First-principles data

[HSE06] BaSrMgIn (space group F4̄3m): DOS within ~0.4 eV of EF = 0.687 states/eV per atom
[HSE06] Mn5NiS8 (space group I-4m2), Fe substituting for Mn (4-fold site), 1 in 10: DOS within ~0.4 eV of EF = 0.238 states/eV per atom, DOS spin polarization near EF = 98.23 %, total spin moment per cell = 19 μB, highest spin moment of any atom = 3.935 μB
[AM05] LaYCu₂ (space group Fm3̄m), substitutional cobalt on the copper site, site fraction 1/16: DOS within ~0.4 eV of EF = 0.877 states/eV per atom
[BLYP] copper germanium selenide (space group Cm), substitutional manganese on the germanium site, site fraction 1/5: DOS within ~0.4 eV of EF = 0.280 states/eV per atom, DOS spin polarization near EF = 22.31 %, total spin moment per cell = 3.531 μB, highest spin moment of any atom = 3.884 μB
[SOGGA11] Y₄AgSeS₂ (space group P2/m), neutral silver-on-selenium antisite defect, 32-atom host supercell: DOS within ~0.4 eV of EF = 0.545 states/eV per atom
[r²SCAN+D3(BJ)] cubic Laves phase LaAl2 (space group Fd-3m): DOS within ~0.4 eV of EF = 0.554 states/eV per atom
[PBEsol] Pt₂Au₁₃ (space group P1̄), neutral platinum self-interstitial, 30-atom host supercell: DOS within ~0.4 eV of EF = 0.372 states/eV per atom
[r2SCAN] Sc₅PS₄ (space group Immm), neutral sulfur self-interstitial, 30-atom host supercell: DOS within ~0.4 eV of EF = 0.428 states/eV per atom
[HSE06] Hf₄NiGe₄ (space group C2/m), substitutional vanadium on the hafnium site (14-fold site), site fraction 1/12: DOS within ~0.4 eV of EF = 0.350 states/eV per atom
[PBEsol] SrMgZnGa₂ (space group I4̄m2), substitutional germanium on the gallium site, site fraction 1/10: DOS within ~0.4 eV of EF = 0.376 states/eV per atom
[optB88-vdW] Nb₆RhAu (space group Pm3̄): DOS within ~0.4 eV of EF = 1.035 states/eV per atom
[PBEsol] HfTiNi₂Si₂ (space group Pmn2₁): DOS within ~0.4 eV of EF = 0.480 states/eV per atom
[rVV10] PtSeTe (space group P-3m1), neutral Se-on-Pt antisite (next to 3 Se and 3 Te), 36-atom cell: DOS within ~0.4 eV of EF = 0.379 states/eV per atom
[r2SCAN] RuAgCuO₄ (space group Imma), substitutional cobalt on the ruthenium site, site fraction 1/4: DOS within ~0.4 eV of EF = 0.366 states/eV per atom, DOS spin polarization near EF = -10.94 %, total spin moment per cell = 6.708 μB, highest spin moment of any atom = 1.562 μB
[HSE06] iron hemiboride (space group I4/mcm), substitutional copper on the iron site, site fraction 1/16: DOS within ~0.4 eV of EF = 0.291 states/eV per atom, DOS spin polarization near EF = -15.79 %, total spin moment per cell = 39.65 μB, highest spin moment of any atom = 2.978 μB
[r2SCAN] Hf₂NiCu₃Al₂ (space group P3m1), substitutional tungsten on the hafnium site (14-fold site), site fraction 1/8: DOS within ~0.4 eV of EF = 0.392 states/eV per atom
[TM] TiMo₂S₆ (space group Cm), substitutional bismuth on the molybdenum site (site 2 of 2), site fraction 1/6: DOS within ~0.4 eV of EF = 0.379 states/eV per atom
[r²SCAN+SOC] mitrofanovite Pt₃Te₄ (space group R3̄m): DOS within ~0.4 eV of EF = 0.330 states/eV per atom
[HSE06] Pt₃Ni₄Al₇ (space group P4/mmm): DOS within ~0.4 eV of EF = 0.305 states/eV per atom
[PBEsol] Cs2WClBr5 (space group I4mm), K substituting for Cs, 1 in 8: DOS within ~0.4 eV of EF = 0.806 states/eV per atom
[HISS] Au₃Sn₃Bi (space group R3̄): DOS within ~0.4 eV of EF = 0.353 states/eV per atom
[LDA] Zr₅Ge₂Sb (space group Fmmm): DOS within ~0.4 eV of EF = 0.905 states/eV per atom
[LDA] HgSnSe (space group Cmme): DOS within ~0.4 eV of EF = 0.181 states/eV per atom
[r2SCAN] NbMoSe₂Te₂ (space group P6̄m2), neutral molybdenum-on-tellurium antisite defect, 24-atom host supercell: DOS within ~0.4 eV of EF = 0.519 states/eV per atom
[PBEsol] ordered TaW₀.₇₅Mo₀.₂₅ (space group Pmmm), substitutional lead on the tantalum site (next to 4 Mo and 4 W), site fraction 1/16: DOS within ~0.4 eV of EF = 0.728 states/eV per atom
[PBEsol] Rh2CuAl (space group P4/mmm), neutral Cu-on-Rh antisite, 32-atom cell: DOS within ~0.4 eV of EF = 0.765 states/eV per atom
[r²SCAN+SOC] ZrMoAl₆ (space group P4/mmm), substitutional niobium on the zirconium site, site fraction 1/4: DOS within ~0.4 eV of EF = 0.322 states/eV per atom
[MS-B86bl] Sc4B7C (space group Pmm2), middle pair: DOS within ~0.4 eV of EF = 0.269 states/eV per atom, pair interaction energy (negative = attractive) = 0.121 eV
[WC] L12 Fe₃Pt (space group Pm3̄m), substitutional titanium on the platinum site, site fraction 1/8 (remark: doubtful): DOS within ~0.4 eV of EF = 1.204 states/eV per atom, DOS spin polarization near EF = -44.21 %, total spin moment per cell = 63.09 μB, highest spin moment of any atom = 2.650 μB
[r²SCAN+SOC] Pt2Si3 (space group P63/mmc): DOS within ~0.4 eV of EF = 0.241 states/eV per atom
[r2SCAN] Co5PtNi2 (space group Cm): DOS within ~0.4 eV of EF = 0.943 states/eV per atom, DOS spin polarization near EF = -69.25 %, highest spin moment of any atom = 2.024 μB
[r²SCAN+SOC] Pd₂Au (space group I4/mmm), neutral palladium vacancy, 27-atom host supercell: DOS within ~0.4 eV of EF = 1.119 states/eV per atom